Within DFT (PBEsol), rhombohedral Ti2PtNiSn2 (R3m) (keeping the Zr2PtNiSn2 lattice) is found to have a calculated smallest direct gap of 0.955 eV.